When the etch step (*O)2SiF2 + MeOH(g) → (*O)SiF2(OCH3) + *OH (MeOH breaking the Si-O back bond) on (0001) face of alpha-quartz SiO₂ bearing 9.7 geminal silanols per square nanometer (A_cell = 1.44 nm²) is calculated with r2SCAN+rVV10, the change in the slab's outward dipole per simulation cell from the unreacted surface to the products before desorption is 0.28 e Å.